{"compound": "Si(100)-(2×1), with one H on each dimer atom, carrying the product of Mo(CO)6 → Mo(CO)5* + CO", "system": "reaction Mo(CO)5* + H2 → Mo(CO)4(H2)* + CO, 1.18 nm² periodic slab model", "method": "r²SCAN+rVV10", "length of the new Mo-H bond in the product [Å]": 1.97}
{"compound": "β-Si3N4(0001) with 6.0 OH and 6.0 NH per nm², carrying the product of Mo(CO)6 → Mo(CO)5* + CO", "system": "reaction Mo(CO)5* + H2 → Mo(CO)4(H2)* + CO, 1.50 nm² periodic slab model", "method": "r²SCAN+rVV10", "remark": "the slab has a lower form", "length of the new Mo-H bond in the product [Å]": 2.03}